Ca2Ag4Zn3In (space group P-4m2)
functional: r2SCAN meta-GGA
spectral reflectance R(λ) at 450 nm: 75 %
spectral reflectance R(λ) at 550 nm: 82 %
spectral reflectance R(λ) at 633 nm: 84 %
spectral reflectance R(λ) at 650 nm: 84 %